According to PBE+D3(BJ), neutral V$_\text{Se}$ in TeSe in P3$_2$21 (24-atom cell, Se-rich) has a ΔE$_f$ of 0.95 eV. According to r²SCAN, neutral Ge$_\text{i}$ in Sn$_4$GeS$_3$Te$_2$ in Cm (30-atom cell, from the pure elements) (remark: doubtful: it includes the strain energy of another functional's geometry) has a ΔE$_f$ of 1.63 eV. At the PET-MAD-S 1.6 (machine-learned potential) level, neutral interstitial Ge (Ge(i)) in BiGeSbTe4 in R3m, #160 (28-atom supercell, elemental reference states) (remark: doubtful: it includes the strain energy of another functional's geometry) shows a ΔE$_f$ of 1.52 eV. At the r²SCAN level, neutral V$_\text{Al}$ (site 1 of 4) in ZnAl$_6$SiN$_8$ in Pm (32-atom cell, from the pure elements) shows a ΔE$_f$ of 9.24 eV. According to r²SCAN, neutral V$_\text{C}$ (site 4 of 6) in PbSiC$_2$ in P3m1 (36-atom cell, from the pure elements) (remark: doubtful: it includes the strain energy of another functional's geometry) has a ΔE$_f$ of 3.41 eV. According to rVV10, neutral Ge$_\text{Bi}$ (site 1 of 2) in GeBi$_4$Te$_7$ in P$\bar{3}$m1 (36-atom cell, from the pure elements) has a ΔE$_f$ of 0.74 eV. At the PBE+D3(BJ) level, neutral V$_\text{Al}$ (site 2 of 3) in Ga$_2$Al$_3$Sb$_5$ in Cm (30-atom cell, from the pure elements) (remark: doubtful: it includes the strain energy of another functional's geometry) shows a ΔE$_f$ of 2.44 eV. At the LDA level, neutral Se$_\text{Sn}$ in PbSnSSe in R3m (28-atom cell, from the pure elements) (remark: doubtful: it includes the strain energy of another functional's geometry) shows a ΔE$_f$ of 1.78 eV.